We ran HSE12s on Sr2Ca4SeTe5 [C2/m] ([010] axis strained uniaxially by -2%) and found that its computed direct gap Eg,dir is 3.022 eV.
When YSc2Se3 [P-3m1] is calculated with MACE-MPA-0 (machine-learned potential), the formation energy is -1.65 eV atom⁻¹.
When WCo4Rh4 [Cm] (+1% biaxial strain parallel to (100)) is calculated with HSE06, the computed band gap is 0.00 eV.
When NiRhAl2 [Fm-3m] is calculated with r²SCAN, the electronic density of states near the Fermi level (within about 0.2 eV) is 0.587 states/eV per atom and the average Fermi velocity is 5.016 10⁵ m/s.
When CdSnO2 [Pmm2] (at a pressure of 4 GPa) is calculated with PET-OMat-S+D3(BJ) (machine-learned potential), the cell volume per atom is 15.8 A^3/atom.
We ran HSE06 on Co7Ge [Fm-3m] and found that its computed band gap is 0.00 eV.
When TaRuCoGa [F-43m] (+2% biaxial strain in the (111) plane) is calculated with OFR2, the net magnetic moment μ is 0.25 Bohr magnetons per atom.
We ran GGA-PBEsol on ferroelectric LiTaO3 [R3c] (remark: doubtful) and found that its formation energy is -2.79 eV atom⁻¹. Experimentally, it has a formation enthalpy of -1419.2 kJ/mol (hexagonal, 298 K).
We ran PET-OMAD-S (machine-learned potential) on CuNi2AuIn2 [Cmmm] ([001] axis strained uniaxially by +3%) and found that its cell volume per atom is 17.0 A^3/atom.
We ran r²SCAN on Ta3NbW2C3 [P3m1] (P3m1 configuration, 25% heteroatomic pairs) and found that its computed band gap is 0.00 eV.
When CdMg2ZnS4 [P3m1] (P3m1 configuration, 30% heteroatomic pairs) is calculated with r²SCAN, the computed band gap is 2.42 eV.
We ran HSE06 on InSnCrCl6 [P3] ([1-100]–[11-20] shear strain: +3%) and found that its largest local magnetic moment (spin contribution) is 2.839 μB.